Calculated properties

[r²SCAN on HSE06 geometries] alpha-quartz silica, boron-nitrogen pair (BSi–NO), charge +1, spin 1/2, about C1 symmetry, nucleus: O with 1 B at 1.33 Å and 1 Si at 1.64 Å, 2.44 Å from the atom with the most spin (remark: in a test radical the isotropic part was over 25% off the all-electron value): isotropic ¹⁷O hyperfine coupling a = -4.45 MHz, axial ¹⁷O hyperfine coupling b (A∥ = a + 2b) = -5.19 MHz
[r²SCAN+rVV10] H-WSTe on WSe₂ (bilayer, AbA CaC, S-W-Te bottom to top), anion positions in capital letters, lowest plane first, strained to remove the lattice mismatch (remark: not checked against measurements): energy relative to AbA BcB stacking = 6.03 meV per unit cell, interlayer spacing between the facing atomic planes = 3.175 Å, electrostatic potential step (vacuum above minus below) = 1470.0 mV, interlayer shear mode of rigid layers = 13.6 cm-1, interlayer breathing mode of rigid layers = 25.2 cm-1, electron transfer from the lower layer to the upper = 0.22 ×10¹² cm⁻²
[DFT-PBEsol] HfO₂, tetragonal, S.G. P42/nmc, 12.5% of cation sites occupied by Ce, -2% biaxial strain relative to the polar phase's (111) plane, lowest-energy orientation for this phase, one Hf₂₈Ce₄O₆₄ SQS cell (remark: not checked against measurements; the tetragonal cell is distorted, and is tetragonal only on average): shortest edge of the pseudocubic cell = 5.133 Å, middle edge of the pseudocubic cell = 5.141 Å, longest edge of the pseudocubic cell = 5.260 Å
[r²SCAN+rVV10] single copper adatom on bare TiN(111) ending in Ti (remark: this method missed its lab check on metal adatoms; the slab's magnetism may be an artefact): adsorption energy from the free atom (negative if bound) = -3.817 eV
[HSE06-D3(BJ)//r²SCAN+rVV10] H-passivated Si(100)-(2×1), each dimer atom bonded to one H, reaction Si-H* + SiH2(NEt2)2 → Si-SiH2(NEt2)* + HNEt2 (ligand exchange on a hydrogen-ended surface), 1.18 nm² slab cell (remark: not checked against measurements; the by-product is still bonded): reaction energy (from the separated reactants to the adsorbed products, before desorption) = -0.14 eV, desorption energy of the gaseous product = 0.02 eV
[ωB97M-V//PBE0-D3(BJ)] the gas-phase reaction Zn(C2H5)I → Zn(C2H5) + I (remark: not checked against measurements): reaction enthalpy at 298 K = 323.1 kJ/mol
[ωB97X-D3(BJ)] gaseous FeS2⁺, quartet, rearranged, cation of: iron disulfide: Hirshfeld charge on the Fe atom = 0.74 e, Hirshfeld charge on each S atom = 0.13 e, Hirshfeld spin population on the Fe atom = 3.49, Hirshfeld spin population on each S atom = -0.24
[DFT-r2SCAN] Al-substituted 3C-SiC (F-43m, 1.56% of the Si sublattice, dopant concentration 7.6×10²⁰ cm⁻³), host at its undoped r2SCAN lattice constants, with an ordered array of neutral impurities (remark: not checked against measurements): change from spin-orbit coupling in the Fermi level's depth in the band (undoped host with as many holes in rigid bands) = 0.005 eV
[LAK on r²SCAN geometries] amorphous-phase Ga₂O₃, O atom (bonded to 3 Ga; to 4 Ga without the defect; 3.96 Å from the defect) at an O vacancy holding one H (charge -1; as H on metal; the missing O was bonded to 3 Ga; nearest metals Ga at 1.1 Å, Ga at 1.6 Å, Ga at 2.5 Å, Ga at 3.1 Å and Ga at 3.4 Å) (remark: such values missed their lab check; a learned potential made the glass; metals trap two of the electrons, and in HSE06 such forms are almost never as stable as charge +1): quadrupole coupling C_Q of ¹⁷O = 3.26 MHz
[r²SCAN ΔSCF on r²SCAN+rVV10 geometries] (2×2)-O_fcc/Ir(111) at θ_O = 0.25, C atom (bonded to 3 H and C; 1.8 Å above the adsorbate-free surface's top heavy atom) of intact adsorbed C2H6, adsorbed at a surface density of 0.98 × 10¹⁴ per cm² (remark: not checked against measurements): core-level C 1s binding-energy shift (relative to C bonded to 3 H and C in gaseous C2H6, after adding the adsorbate-free surface's work function) = -1.54 eV, initial-state part of the C 1s shift (relative to C bonded to 3 H and C in gaseous C2H6, after adding the adsorbate-free surface's work function) = 1.44 eV, final-state (screening) part of the C 1s shift (relative to C bonded to 3 H and C in gaseous C2H6, after adding the adsorbate-free surface's work function) = -2.98 eV
[scalar-relativistic LDA] isolated neutral Ni–Hg atom pair, lowest state found, classical two-body scattering using the repulsive portion of V(R), COM collision energy (remark: not checked against measurements): momentum-transfer cross section (at 100 eV) = 4.55 Å², momentum-transfer cross section (at 300 eV) = 2.92 Å², momentum-transfer cross section (at 1000 eV) = 1.65 Å², momentum-transfer cross section (at 3000 eV) = 0.924 Å²
[scalar-relativistic MP2] isolated neutral He–Lu atom pair, lowest electronic state found, relative to the separated-atom limit (remark: not checked against measurements; less sure, as one determinant describes the pair poorly): interaction energy (3 Å apart) = 0.156 eV
[HSE06 ΔSCF] model 2 of an amorphous SiO₂ film on amorphous InGaZnO₄, Si atom (bonded to 3 O at 1.61 to 1.62 Å and 1 N at 1.69 Å; bonded to the added N; 5.2 Å into the amorphous SiO2 from the interface) at an O vacancy with added NH (charge 0; 6.3 Å into the amorphous SiO2 from the interface) in a stack (remark: atoms' shifts narrowly missed their lab check; one small model of the interface; the frozen core made Si's shifts 12% too large in test molecules): core-level Si 2p binding-energy shift (relative to the mean line inside the amorphous SiO2 without the defect) = -0.41 eV
[harmonic transition-state theory on r²SCAN+rVV10//rev-vdW-DF2] reaction Ru(Me-amd)(CO)* → Ru(Me-amd)* + CO* on Ru(10-11), Me-amd: N,N'-dimethylacetamidinate (remark: the same calculation in rev-vdW-DF2 missed its lab check on barriers; close to its periodic image, so may depend on the cell's size): log10 of the forward rate constant in s⁻¹ (200 °C) = 7.3, log10 of the forward rate constant in s⁻¹ (300 °C) = 8.3, log10 of the forward rate constant in s⁻¹ (400 °C) = 9.1
[r²SCAN+rVV10//rev-vdW-DF2] MoCl₄(a) → MoCl₃(a) + Cl(a) on the Mo(111) facet (remark: this method puts whole depositions too far uphill): reaction energy (each species adsorbed separately) = -2.27 eV
[harmonic transition-state theory on RPBE//rev-vdW-DF2] reaction Ti(CH3C(CH2)CH3)(N(CH3)2)2Cl* → Ti(N(CH3)2)2Cl* + CH3C(CH2)CH3* on Al-terminated γ-TiAl(110) (remark: the program warned about an electronic state): log10 of the forward rate constant in s⁻¹ (200 °C) = 10.5, log10 of the forward rate constant in s⁻¹ (300 °C) = 11.2, log10 of the forward rate constant in s⁻¹ (400 °C) = 11.6, log10 of the backward rate constant in s⁻¹ (300 °C, per site at unit coverages) = -3.0